1. BH4I3Li4 (#186): DFT-r2SCAN volume 20.5 Å³ per atom